{"formula": "YHfRu2 intermetallic", "sg": "P4/mmm, No. 123", "case": "(110) slab, terminated by YHfRu2 over YHfRu2", "xc": "r2SCAN", "WF [eV]": 3.8}
{"formula": "cesium zinc fluoride Cs4Zn3F10", "sg": "Cmce, No. 64", "case": "(001) slab, terminated by half a layer of F over Zn, from the bulk band edges", "xc": "HSE06", "electron affinity (EA) [eV]": 1.4}
{"formula": "Sb2AsS2", "sg": "C2/m, No. 12", "xc": "r²SCAN+rVV10", "nearest-neighbour As–As distance [Å]": 2.43, "nearest-neighbour bond length d(Sb–S) [Å]": 2.44}
{"formula": "K2Ag4S3", "sg": "C2/m", "case": "Tb on Ag's site, site 4i at 0.48 0 0.87, in the growth that favours it most", "xc": "r²SCAN with HSE06 band edges", "remark": "further charges may be stable", "formation energy at the VBM for charge state +2 [eV]": 1.28, "formation energy at the VBM for charge state +1 [eV]": 2.08, "formation energy at the VBM for charge state 0 [eV]": 2.93}